Q: What does RPBE//r2SCAN+rVV10 give for the reaction O-WF4(OH)* + H2O → O-WF3(OH)2* + HF (co-reactant's ligand exchange; following O-H* + WF6 → O-WF5* + HF and then O-WF5* + H2O → O-WF4(OH)* + HF; the grafted W is bonded to one O of the surface) on (101)-oriented alpha-cristobalite SiO2 with a silanol number of 4.9 OH/nm2 (all single silanols) (simulation box cross-sectional area: 1.63 nm2) (remark: r2SCAN+rVV10 missed its lab check on barriers)?
A: The activation barrier (from the adsorbed state) is 1.32 eV, the transition-state energy (relative to the separated reactants) is 0.90 eV and the reverse barrier (from the adsorbed products) is 0.79 eV.